DFT results

Q: What does r2SCAN+U give for Ni₄Cu₃LaO₁₂ (Im3̄, No. 204)?
A: The elastic modulus c11 is 330 GPa, the elastic modulus c12 is 132 GPa and the elastic modulus c44 is 89.6 GPa.

Task: estimate the DFT (r2SCAN) result for ZnIr₅Hf₄ (P4/mmm, No. 123).
Answer: reflectance trough wavelength 500 nm and reflectivity at the bottom of the spectral dip 41 %